First-principles data

r2SCAN+rVV10//rev-vdW-DF2 gives the elementary step *CH3CH2CH2CH2 → *CH3CH2CH2CH + *H on tetragonal-phase MoSi2(110) with mixed Mo/Si termination (remark: not checked against measurements) an energy of reaction with all species adsorbed separately of -0.08 eV. RPBE//r2SCAN+rVV10 predicts that the reaction O-H* + O-AlMe2* → (O)2AlMe* + CH4 (later ligand exchange; following O-H* + AlMe3 → O-AlMe2* + CH4; the grafted Al is bonded to one O and one OH of the surface) on hydroxylated hexagonal La2O3(0001) (10.0 OH nm⁻²) (in-plane supercell area 1.20 nm²) (remark: not checked against measurements) has a reaction energy to the separated products at the best site found of -1.18 eV.